Simulation summary

antiparallel bilayer of Bi2Te3 sliding from AbCaB CbAcB to AbCaB AcBaC stacking, stacking listed bottom to top, anions in uppercase by LDA (remark: the same calculation in r2SCAN+rVV10 missed its lab check) → Frenkel–Kontorova soliton width for a shear wall 2.74 nm
reaction Ni(Me-amd)2* → Ni(CH3NC(CH3)NCH2)(Me-amd)* + H* on Ni/Si-terminated NiSi(111) precovered with 3.9 CH3 per nm², 1.54 nm² cell, Me-amd: N,N'-dimethylacetamidinate by rev-vdW-DF2 (remark: the layer rearranges into a higher form than its reference, and a lower one may exist) → C-H bond length in the transition state (breaking bond) 1.60 Å, abs(ν_imag) at the TS, rigid slab 821 1/cm, Q_ads^TS (Bader, net) -1.62 e, ZPE difference between transition state and initial state -0.13 eV
bare (111)-oriented copper surface, O atom (bonded to C; one of 6 alike) of intact adsorbed dicobalt hexacarbonyl tert-butylacetylene, adsorbed at an areal density of 0.67/nm² by r²SCAN+rVV10 (remark: partly dissociated, with a bond stretched by over 18%) → O–C bond length 1.17 Å, height h above the top non-H atom of the adsorbate-free slab 2.7 Å
4H-silicon carbide, Al atom occupying a Si lattice site complexed with a C vacancy (AlSi–VC), hexagonal (h) C site and quasicubic (k) Si site, spin moment 0 μB (q = +1) and 1 μB (q = 0), metastable at q = +1 by HSE06 + one-dimensional multiphonon theory (remark: from an extrapolated curve; other routes probably dominate; such values missed their lab check badly, and real capture can be far faster) → direct NMP electron capture cross section, 300 K, charge state +1 2.4e-16 cm², direct NMP electron capture cross section, 150 K, charge state +1 2.9e-16 cm², direct NMP electron capture cross section, 450 K, charge state +1 3.1e-16 cm², nonradiative electron capture coefficient at 300 K, direct multiphonon emission, for a center initially in charge state +1 4.8e-09 cm³/s, activation energy of the electron capture cross-section near 300 K, charge state +1 0.01 eV
bond scission in Ni(CH2CHCH2)2* to give Ni(CH2CHCH2)* and CH2CHCH2* on Si-terminated NiSi2(111) with a pre-existing Ni adlayer of 15.6 atoms per nm², A = 1.15 nm² by r²SCAN+rVV10//rev-vdW-DF2 (remark: the same calculation in rev-vdW-DF2 missed its lab check on clean surfaces' barriers; an earlier saddle may be higher; it binds differently on the clean surface) → ETS(covered) − ETS(clean), both relative to the gas phase 0.32 eV
HfC (hafnium carbide) (Fm-3m), vacancy-mediated migration of In, replacing carbon, with a carbon-site vacancy as its partner by optB86b-vdW on r²SCAN geometries (remark: not checked against measurements) → Eb(solute–vacancy), with Eb > 0 for attraction 0.09 eV
(101) surface of α-cristobalite SiO2 with 4.9 Q³ silanols/nm², band of the antisymmetric deformation of CH3 bonded to C (4 modes per cell) at the reacting site after the step O-H* + Ru(EtCp)(dmpd) → O-Ru(dmpd)* + EtCpH (dmpd = 2,4-dimethylpentadienyl), simulation cell of 1.6 nm² by PBEsol (remark: not checked against measurements; the product may have lower forms) → IR intensity per cell with the field normal to the surface 9.7 km/mol
amorphous oxide with a metal composition of In:Ga:Zn = 10:1:1, O atom (bonded to 3 In; 3.23 Å from the defect) at an O vacancy holding one H (charge -1; as H on metal; the missing O was bonded to 4 In; nearest metals In at 1.7 Å, In at 1.9 Å, In at 2.6 Å, In at 2.6 Å and In at 4.0 Å) by HSE06 on r²SCAN geometries (remark: such values missed their lab check; a learned potential made the glass; it may ionize in a larger cell; metals trap two of the electrons, and in HSE06 such forms are almost never as stable as charge +1) → ¹⁷O quadrupole coupling constant (C_Q) 5.75 MHz
clean (100)-oriented MgO surface, surface Mg atom (bonded to 5 O, and to N of the adsorbate; 0.2 Å above the adsorbate-free surface's top heavy atom; one of 3 alike) beside intact adsorbed Zr(NMe2)4, adsorbed at an areal density of 0.71/nm² by r²SCAN ΔSCF on r²SCAN+rVV10 geometries (remark: its lab check passed, but had no case like this; its calibration, in a metal, may not carry over) → Mg 2p3/2 BE (vs. E_vac of the adsorbate-free surface, one-point calibration to experiment) 53.50 eV
amorphous Al2O3 on amorphous In3GaZn2O8, Zn atom (bonded to 4 O at 1.93 to 2.02 Å; 3.1 Å from the defect's centre; 0.5 Å into the amorphous In3GaZn2O8 from the interface) at an O vacancy with added NH (charge +6; 0.6 Å into the amorphous In3GaZn2O8 from the interface) in a stack by HSE06 (remark: one small model of the interface; includes a wider rearrangement of the stack; an unsure alignment; atoms move off their sites; the passivant doesn't stay bonded at the defect) → ground-state intrinsic atomic orbital charge q_IAO of Zn 1.56 e
GaAs(110) surface without adsorbates, reaction NH3 → NH2* + H* (dissociative adsorption), surface supercell of 1.35 nm² by r²SCAN+rVV10 → r(H-As), bond formed, in the product geometry 1.54 Å, r(N-Ga), bond formed, in the product geometry 1.82 Å
amorphous-phase TiSi2O6, one Cl2 molecule, most stable site in a single supercell, center 2.7 Å from the nearest unperturbed host atom, shortest guest–host distance d(Cl–Ti) = 2.76 Å by r²SCAN+rVV10 (remark: not checked against measurements; a learned potential made the glass; bonds of the glass change; for the intact gas, which may also react with the glass; counted from a lower form of the glass) → binding energy of the dissolved species in the host (free gas as zero, negative if bound) -0.03 eV, ΔZPE of dissolution 0.04 eV
combined attack of H3PO4 and H3O⁺ on a Si(CH3)(OH)2-NHSiH3 cluster representing SiCN with Si–N bond rupture in aqueous medium, explicit solvation by 3 extra waters, 1 molar etchant in preassociated form, associative channel by LC-ωPBE-D3(BJ)/SMD//B3LYP-D4 (remark: this method missed its lab check) → ΔGRC relative to isolated reactants (T = 25 °C) 4.3 kJ mol⁻¹, Gibbs free energy of the first transition state (Si-O bond formation) relative to the separated reactants at 25 °C 40.6 kJ mol⁻¹, ΔGIM relative to the sum of the isolated reactants (adduct intermediate, T = 25 °C) 9.3 kJ mol⁻¹, relative Gibbs energy of the post-reaction complex (25 °C, separated reactants as zero) -54.3 kJ mol⁻¹
monoclinic zirconia, Si atom occupying a Zr lattice site complexed with a native O interstitial (Si(Zr)–O(i)), charge -2, at a 3-fold site of O, C1 symmetry, atom: the defect's Si, with 4 O as neighbours by r²SCAN → maximum eigenvalue of the atom's 3×3 on-site Hessian block (all other atoms frozen) 43.3 eV/Å², intermediate principal value of the onsite force-constant tensor Φii (all other atoms clamped) 41.0 eV/Å², on-site force constant along the softest direction (all other atoms fixed) 29.9 eV/Å²
reaction Al(hfac)I* → Al(hfac)* + I* on Al/Cu-terminated θ-CuAl2(101), hfac: hexafluoroacetylacetonate by rev-vdW-DF2 (remark: this method puts whole depositions too far uphill) → reaction energy relative to isolated adsorbed species, without coadsorbate interactions 0.13 eV
Si2N2O (disilicon dinitride oxide), N primary knock-on atom (PKA), sinoite structure, axes c < b < a, PKA bonded to 3 Si, 200-atom supercell, 0 K, recoil about 3° off [100] and 59° from the nearest bond direction, impact parameter 1.1 Å to the O atom 2.5 Å ahead, single trajectory at 18.8 eV PKA energy by r²SCAN molecular dynamics → O–Si distance of closest approach in the simulation cell 1.47 Å, d_min(Si–Si) reached in the cell 2.55 Å
otherwise clean AlN(10-10), reaction NH3(g) + C2H5* → NH2* + C2H6(g) (exchange with a surface group; the molecule's H atom bonds to the surface group's C atom, and the rest of the molecule stays on the surface) at a surface Al atom, a neighbouring N bears H, 1.23 nm² cell by transition-state theory on r²SCAN+rVV10 (remark: not checked against measurements) → log10 of the gas-surface reaction rate per available site (s⁻¹) at a reactant partial pressure of 1 Torr and 1100 °C 4.4, log10 of the gas-surface reaction rate per available site (s⁻¹) at a reactant partial pressure of 1 Torr and 1350 °C 4.2, log10 of the gas-surface reaction rate per available site (s⁻¹) at a reactant partial pressure of 1 Torr and 1600 °C 4.1, common logarithm of the rate coefficient in s⁻¹ for reaction from the adsorbed state at T = 1100 °C 7.8, common logarithm of the rate coefficient in s⁻¹ for reaction from the adsorbed state at T = 1350 °C 8.7, common logarithm of the rate coefficient in s⁻¹ for reaction from the adsorbed state at T = 1600 °C 9.3
InF3(01-12), reaction In* + 3 F* + Htfac(g) → In vacancy + InF2(tfac)(g) + HF(g) (tfac = trifluoroacetylacetonate) at a top In atom (originally bonded to 6 F), 1.17 nm² cell by HSE06-D3(BJ)//r²SCAN+rVV10 (remark: r2SCAN+rVV10 missed its lab check on which materials etch) → overall reaction energy, normalized per atom removed 4.03 eV
ZnInGaO4 (indium gallium zinc oxide) (R3m), Pt atom occupying a Ga lattice site (PtGa), ordered cell, neutral defect with 1 unpaired spin, defect density 1e20 cm⁻³ by r²SCAN + T-matrix and Boltzmann transport (remark: this method missed its lab check; leaves out scattering by the defect's spin or reorientation; the real, disordered material conducts heat much less well) → average phonon-defect relaxation rate 1/τ at 0.5 THz, mass mismatch only 0.020 ns⁻¹, average phonon-defect relaxation rate 1/τ at 1 THz, mass mismatch only 0.36 ns⁻¹, average phonon-defect relaxation rate 1/τ at 1.5 THz, mass mismatch only 2.6 ns⁻¹, average phonon-defect relaxation rate 1/τ at 2 THz, mass mismatch only 9.2 ns⁻¹, average phonon-defect relaxation rate 1/τ at 3 THz, mass mismatch only 19 ns⁻¹, average phonon-defect relaxation rate 1/τ at 4 THz, mass mismatch only 43 ns⁻¹
Al6Re (Cmcm), rearranged defect that replaces one Al with Cl by LAK + defect scattering theory (remark: not checked against measurements; only the initial slope, as a whole at.% may add far less; less reliable, as a host atom has left its site) → Tr(Δρ0)/(3c) (c → 0) 64.0 μΩ cm per at.%
amorphous In2O3, reaction In-O + H2 → In-H + H-O of one molecule with one In-O bond, at one 2.11 Å bond picked for a low transition state, with the attacked In bonded to 5 O, and the leaving O to 4 In at angles of 105°, 109° and 121° to the bond, before the molecule comes by r²SCAN+rVV10 (remark: a learned potential made the glass) → Bader charge on In at the site of attack 1.88 e, Bader charge on the leaving O atom -1.28 e
the reaction CNH2* → NH2* + C* on Al-terminated NiAl(100) by r²SCAN+rVV10//rev-vdW-DF2 (remark: not checked against measurements) → reaction energy relative to isolated adsorbed species, without coadsorbate interactions -2.25 eV
luzonite Ga0.75Al0.25As, W atom occupying an Al lattice site (WAl), chemically ordered alloy, elemental reservoirs (Δμi = 0 for all species) by rev-vdW-DF2 with HSE06 band edges (remark: not checked against measurements) → defect formation enthalpy with the Fermi energy at midgap 3.92 eV, q minimizing the formation energy E_f(q) at EF = Eg/2 above the VBM 1 e
reaction Co(tmeda)Cl2* → Co(tmeda)Cl* + Cl* on Si-terminated CoSi2(111) precovered with 2.7 N(CH3)2 per nm², 1.49 nm² cell, tmeda: tetramethylethylenediamine by harmonic transition-state theory on RPBE//rev-vdW-DF2 (remark: only an estimate, as no saddle converged; may be too fast, as any rise to the separated fragments isn't counted) → decadic logarithm of the reactive sticking coefficient at 300 °C in the absence of blocking by the layer -18.0
Ru(0001), with a full layer of H in fcc hollows, C atom (in a molecule with no bond to the surface; bonded to 2 H, N and C; one of 2 alike) of intact adsorbed trimethyl(pyrrolidino)silane, coverage 0.99 per nm² by r²SCAN on r²SCAN+rVV10 geometries (remark: the hole is probably overscreened in this small cell) → Bader charge of C with the core hole (hole charge included) -0.73 e, change in adsorbate Bader electron population from the ground state to the core-hole state (overestimates electron transfer) 0.25
CH3NCCH_ads → CH3N_ads + CHC_ads on ScSi(010) (Sc/Si-term., c < a < b) by RPBE//rev-vdW-DF2 → activation energy from the adsorbed reactant 1.49 eV
amorphous oxide with a metal composition of In:Ga:Zn = 4:2:3, O atom (neighbours Ga at 1.81 Å (which has 4 O), Zn at 1.91 Å (4 O), In at 2.24 Å (5 O); 3.52 Å from the defect) at an O vacancy holding one H (charge -1; as H on metal; the missing O was bonded to 2 In and 2 Zn; nearest metals In at 1.7 Å, In at 2.1 Å, Zn at 2.3 Å, Zn at 2.3 Å and In at 3.2 Å) by LAK on r²SCAN geometries (remark: such values missed their lab check; a learned potential made the glass; metals trap two of the electrons, and in HSE06 such forms are almost never as stable as charge +1) → ¹⁷O quadrupole coupling constant (C_Q) 4.82 MHz, η (EFG) 0.09
baddeleyite-type hafnium oxide, S atom occupying an O lattice site complexed with a Sr atom occupying a Hf lattice site (SO–SrHf), most stable configuration of each charge state by r²SCAN (remark: its two charges lie on unlike sites or axes; not checked against measurements) → (2-/0) transition level above the valence band 1.82 eV, d(ET − EV)/dp, 0/-2 level 7 meV/GPa, linear pressure coefficient of E_CBM − ε(0/-2) -1 meV/GPa
a 5-atom Ta cluster on bare rutile TiO2(110), lowest heaped or upright form by r²SCAN+rVV10 (remark: depends on the slab's thickness) → shortest Ta-Ta distance in the cluster 2.71 Å, nearest-neighbor distance to a surface O atom 2.03 Å, total Bader charge of the cluster 3.80 e, μ_spin(cluster), Hirshfeld 1.8 Bohr magnetons, cluster–support adhesion energy, E_adh (gas-phase cluster fixed in the adsorbed geometry as reference, positive for binding) 14.72 eV
Al2O3-covered, indium-terminated InP(001), O atom (bonded to 1 P at 1.70 Å and 2 Al at 1.93 to 1.94 Å; bonded to the added P; 0.9 Å into the amorphous Al2O3 from the interface) at P on In's site (charge 0; 0.4 Å into the InP from the interface) in a stack by HSE06 (remark: one small model of the interface; this charge may be bound only by the small cell) → ground-state intrinsic atomic orbital charge q_IAO of O -0.81 e
Re interstitial in a-Ta50Si20N30, atom relaxed after insertion at the largest voids, unweighted mean over sites by r²SCAN (remark: not checked against measurements; a learned potential made the glass; an estimate, as the glass settled further at some sites) → insertion energy relative to bulk Re 0.80 eV
gas-phase dissociation BH(iPr)2 → B(iPr)2 + H by r²SCAN-D4//ωB97X-D3(BJ) (remark: not checked against measurements) → dissociation energy at 0 K 4.21 eV